When rhombohedral LiScTe2 (R-3m) is calculated with rSCAN (remark: doubtful: it includes the strain energy of another functional's geometry), the energy of formation is -1.38 eV/atom.
We ran BEEF-vdW on orthorhombic TiMo2Si6 (C222) and found that its energy of formation is -0.48 eV/atom.
When hexagonal CaPd2Ga3 (P6/mmm) is calculated with r²SCAN, the energy of formation is -0.68 eV/atom.
When orthorhombic Cr2Ni3Pt3 (Fmmm) is calculated with r²SCAN, the energy of formation is -0.20 eV/atom.
We ran r²SCAN+D3(BJ) on tetragonal NaCuS (P4/nmm) (remark: doubtful: it includes the strain energy of another functional's geometry) and found that its energy of formation is -0.81 eV/atom.
When CaPd2PAs (I4mm) is calculated with r²SCAN, the energy of formation is -0.86 eV/atom.
When tetragonal K5AgO2Po (P4/mmm) is calculated with r²SCAN+D3(BJ)-ATM, the energy of formation is -1.13 eV/atom.
When hexagonal Hf4C2SbP (P-6m2) is calculated with r²SCAN+rVV10, the energy of formation is -1.08 eV/atom.
When tetragonal HfTiZn2 (P4mm) is calculated with LDA, the energy of formation is -0.16 eV/atom.
We ran HSE on rhombohedral CdB2GeO6 (R-3) (remark: doubtful: it includes the strain energy of another functional's geometry) and found that its energy of formation is -2.06 eV/atom.
We ran r²SCAN on W2IrNiCu2Al2 (P-4m2) and found that its energy of formation is -0.01 eV/atom.
When tetragonal Mg2ScZrAu2Cu2 (P-4m2) is calculated with r²SCAN, the energy of formation is -0.46 eV/atom.
When Ge3C (P-3m1) is calculated with PET-OMat-S (machine-learned potential), the energy of formation is 0.52 eV/atom.
We ran rMS-RPBEl on rhombohedral Y2VIr3 (R-3m) (remark: doubtful: it includes the strain energy of another functional's geometry) and found that its energy of formation is -0.80 eV/atom.
When monoclinic La4Al3PtGe4 (C2) is calculated with optB86b-vdW (remark: doubtful: it includes the strain energy of another functional's geometry), the energy of formation is -0.83 eV/atom.
When Cs2Ca2SbBi (P4mm) is calculated with SevenNet-0 (machine-learned potential) (remark: doubtful: it relaxed to a cell whose proportions differ from the given one's by over 8%), the energy of formation is -0.75 eV/atom.
We ran r²SCAN on trigonal Sr2PI (P-3m1) and found that its energy of formation is -1.65 eV/atom.
We ran LDA on tetragonal W5Al (P4/mmm) (remark: doubtful: it includes the strain energy of another functional's geometry) and found that its energy of formation is 0.10 eV/atom.
We ran optB86b-vdW on TaRuN2 (Pmma) and found that its energy of formation is -0.47 eV/atom.
When rhombohedral Si5GeSn4 (R3m) is calculated with optB86b-vdW (remark: doubtful: it includes the strain energy of another functional's geometry), the energy of formation is 0.12 eV/atom.
When tetragonal YCuNiB2C (I-4m2) is calculated with LAK, the energy of formation is -0.38 eV/atom.
We ran PBEsol+D3(BJ) on tetragonal CuIn3P2Te2 (P-4m2) (remark: doubtful: it includes the strain energy of another functional's geometry) and found that its energy of formation is -0.13 eV/atom.
We ran r²SCAN+rVV10 on tetragonal Ca2Li2SeTeF2 (P4mm) and found that its energy of formation is -2.59 eV/atom.
When orthorhombic Ag6BiSb (Pmm2) is calculated with GGA-PBEsol, the energy of formation is 0.04 eV/atom.